Calculated properties

FePt$_4$Ni$_4$ (I4/mmm), -2.4% uniaxial strain along [100], other dimensions held by EAM (force field) -> strain energy 7.063 meV/atom, uniaxial normal stress (compression negative) -7.897 GPa
SnGe$_3$Se$_3$Te (Amm2), +1% biaxial strain in the (100) plane by DFT (PBEsol) -> strain energy 1.352 meV/atom, average in-plane stress (σ$_{xx}$ + σ$_{yy}$)/2 (tensile > 0) 0.960 GPa, median ħω of optical transitions 1.575 eV
BaSrPbF$_6$ (Imm2), +2% uniaxial strain along [100], other dimensions held by DFT (r2SCAN) -> strain energy 1.630 meV/atom, uniaxial normal stress (compression negative) 2.033 GPa
BaCaTi$_2$O$_6$ (Pmm2), +1.2% biaxial strain in the (100) plane by DFT (PBEsol) -> strain energy 2.283 meV/atom, average in-plane stress (σ$_{xx}$ + σ$_{yy}$)/2 (tensile > 0) 2.448 GPa
Pd8Sn2Bi (C2/m), +0.8% uniaxial strain along [100] by PET-OMAD-S (machine-learned potential) -> strain energy 0.254 meV/atom, uniaxial normal stress (compression negative) 0.615 GPa
Si3Ge5 (R3m), -1.5% biaxial strain in the (0001) plane by DFT (r2SCAN) -> strain energy 6.738 meV/atom, average in-plane stress (σ$_{xx}$ + σ$_{yy}$)/2 (tensile > 0) -3.261 GPa
CaSb (P63/mmc), +1.5% biaxial strain in the (0001) plane by hybrid DFT (HSE06) (remark: doubtful) -> strain energy 3.950 meV/atom
CuInSnTeSe$_3$ (P1), -1.2% uniaxial strain along [010] by DFT (PBEsol) -> strain energy 0.373 meV/atom, uniaxial normal stress (compression negative) -0.317 GPa
SrAg$_4$Zn (P$\bar{6}$m2), +1% biaxial strain in the (0001) plane by rMS-RPBEl -> strain energy 1.060 meV/atom, average in-plane stress (σ$_{xx}$ + σ$_{yy}$)/2 (tensile > 0) 1.060 GPa
MgCd$_2$Zn$_3$S$_6$ (P3m1), -1% biaxial strain in the (11-20) plane by PET-OMAD-S+D3(BJ) (machine-learned potential) -> strain energy 1.465 meV/atom, average in-plane stress (σ$_{xx}$ + σ$_{yy}$)/2 (tensile > 0) -1.119 GPa
HfZrS2Te2, sheet, +1% uniaxial strain in its plane, at right angles to a shortest lattice vector by CHGNet 0.3.0 (machine-learned potential) -> strain energy 0.248 meV/atom, uniaxial membrane stress (negative in compression) 0.193 N/m
HfTiIr4Zn2 (I-4m2), +1.6% biaxial strain in the (001) plane by PET-OMat-S (machine-learned potential) -> strain energy 4.570 meV/atom, average in-plane stress (σ$_{xx}$ + σ$_{yy}$)/2 (tensile > 0) 3.281 GPa
α2-Ti$_3$Al, +1% biaxial strain in the (11-20) plane by DFT (PBEsol) -> strain energy 2.209 meV/atom, average in-plane stress (σ$_{xx}$ + σ$_{yy}$)/2 (tensile > 0) 2.225 GPa
hcp Mg, +2% biaxial strain in the (0001) plane by EAM (force field) -> strain energy 5.053 meV/atom, average in-plane stress (σ$_{xx}$ + σ$_{yy}$)/2 (tensile > 0) 1.740 GPa
GaAl$_7$P$_2$As$_6$ (Pm), -2% biaxial strain in the (100) plane by GFN1-xTB (tight binding) -> strain energy 5.891 meV/atom, average in-plane stress (σ$_{xx}$ + σ$_{yy}$)/2 (tensile > 0) -2.211 GPa
Eu$_4$Sb$_2$O (I4/mmm), +0.8% biaxial strain in the (001) plane by SevenNet-l3i5 (machine-learned potential) -> strain energy 0.960 meV/atom, average in-plane stress (σ$_{xx}$ + σ$_{yy}$)/2 (tensile > 0) 0.659 GPa
W$_5$Co (Cmmm), -2.25% uniaxial strain along [100] by PET-OMat-S (machine-learned potential) -> strain energy 6.568 meV/atom, uniaxial normal stress (compression negative) -5.595 GPa
SnGe$_3$Si$_6$ (Imm2), +2.25% shear strain between [001] and [010] by DFT (r2SCAN) -> strain energy 2.386 meV/atom, τ 1.534 GPa
Ti$_6$CoPt (I4/mmm), +2% biaxial strain in the (001) plane by hybrid DFT (HSE06) -> strain energy 7.802 meV/atom, average in-plane stress (σ$_{xx}$ + σ$_{yy}$)/2 (tensile > 0) 4.266 GPa
PbBi$_2$S$_4$ (R$\bar{3}$m), -3% biaxial strain in the (0001) plane by r²SCAN+rVV10 -> strain energy 15.33 meV/atom, average in-plane stress (σ$_{xx}$ + σ$_{yy}$)/2 (tensile > 0) -3.182 GPa
MnFe$_6$Co (P4/mmm), -1.5% uniaxial strain along [001] by SevenNet-l3i5 (machine-learned potential) -> strain energy 0.358 meV/atom, uniaxial normal stress (compression negative) -0.699 GPa
PbZn3SSe3 (Pmm2), +0.5% uniaxial strain along [010] by DFT (r2SCAN) -> strain energy 0.052 meV/atom, uniaxial normal stress (compression negative) 0.112 GPa
Pb$_3$SnTe$_4$ (C2/m), -1% biaxial strain in the (001) plane by CHGNet 0.3.0 (machine-learned potential) -> strain energy 0.400 meV/atom, average in-plane stress (σ$_{xx}$ + σ$_{yy}$)/2 (tensile > 0) -0.204 GPa
Nb5Ir7 (Pmm2), +3.6% biaxial strain in the (001) plane, other dimensions held by PET-OMat-S (machine-learned potential) -> strain energy 66.99 meV/atom, average in-plane stress (σ$_{xx}$ + σ$_{yy}$)/2 (tensile > 0) 16.92 GPa
BaMgAg2Al (I-4m2), -0.5% uniaxial strain along [110] by MACE-MPA-0 (machine-learned potential) -> strain energy 0.059 meV/atom, uniaxial normal stress (compression negative) -0.149 GPa
Ba$_2$HgSbBi (Cmc2$_1$), +1.5% biaxial strain in the (001) plane, other dimensions held by DFT (r2SCAN) -> strain energy 3.822 meV/atom, average in-plane stress (σ$_{xx}$ + σ$_{yy}$)/2 (tensile > 0) 1.123 GPa
ZrPt$_7$ (Fm$\bar{3}$m), -1.5% uniaxial strain along [111] by GFN1-xTB (tight binding) -> strain energy 0.541 meV/atom, uniaxial normal stress (compression negative) -0.813 GPa
InAlAs$_2$ (P3m1), -3% biaxial strain in the (11-20) plane by DFT (r2SCAN) -> strain energy 18.98 meV/atom, average in-plane stress (σ$_{xx}$ + σ$_{yy}$)/2 (tensile > 0) -3.950 GPa
Nb3CrC3 (R3m), +1.5% biaxial strain in the (0001) plane, other dimensions held by PET-MAD-S 1.6 (machine-learned potential) -> strain energy 9.396 meV/atom, average in-plane stress (σ$_{xx}$ + σ$_{yy}$)/2 (tensile > 0) 8.367 GPa
TaTiCo3Cu (R3m), +2.4% uniaxial strain along [0001] by EAM (force field) -> strain energy 4.499 meV/atom, uniaxial normal stress (compression negative) 4.531 GPa
Ba$_3$BiAs$_4$ (Immm), +2.25% uniaxial strain along [001] by rVV10 -> strain energy 2.296 meV/atom, uniaxial normal stress (compression negative) 0.957 GPa
WCo$_7$ (Fm$\bar{3}$m), +1% biaxial strain in the (001) plane by EAM (force field) -> strain energy 0.352 meV/atom, average in-plane stress (σ$_{xx}$ + σ$_{yy}$)/2 (tensile > 0) 0.415 GPa